Rh(111) (clean surface), surface Rh atom (bonded to 9 Rh, and to Cl of the adsorbate; 0.1 Å above the adsorbate-free surface's top heavy atom) beside intact adsorbed PCl3, surface concentration Γ = 1.01 nm⁻² | r²SCAN+rVV10 (remark: at best metastable, as a reacted form is lower) | length of the shortest rhodium–rhodium bond 2.66 Å | max. Rh-Rh bond distance 2.73 Å | substrate–adsorbate bond distance d(Rh–Cl) 2.49 Å